r2SCAN+U run on montroseite VO(OH) finished: formation energy = -2.01 eV/atom
r2SCAN+U run on CuCo2O3 (P3m1) finished: shear modulus = 55 GPa, Young's modulus = 148 GPa
r²SCAN run on Lu2 O4 Zn1 (Pmn21) finished: formation energy = -3.14 eV/atom
r²SCAN run on O1 Sn1 Sr1 (P21/m) finished: density = 5.18 g/cm³, energy above competing phases = 66 meV/atom, cohesive energy = 4.55 eV/atom, states at Fermi level = 0.04 per eV per atom
r²SCAN run on O4 Ru3 (P-1) finished: density = 8.02 g/cm³, cohesive energy = 5.28 eV/atom, states at Fermi level = 0.48 per eV per atom
r2SCAN+U run on Ni1 O5 Zr2 (P21/c) finished: net magnetic moment = 0.00 μB/atom
r2SCAN+rVV10 run on Fe1 H2 Mg9 O12 (P3m1) finished: magnetisation with spins free to turn = 0.00 T, net moment per magnetic atom with spins free to turn = 0.00 μB
r²SCAN run on TaNbC2 (R-3m) finished: density = 11.06 g/cm³, energy above competing phases = 18 meV/atom, cohesive energy = 8.07 eV/atom, states at Fermi level = 0.33 per eV per atom